Computed values

We ran DFT-r2SCAN on Mg₂Hg₂STe₃ (space group Pmmm) and found that its V/N is 25.7 Å³ per atom. When intermetallic Mg₃AlSn₄ (space group Pmmm) is calculated with DFT-r2SCAN, the V/N is 23.0 Å³ per atom.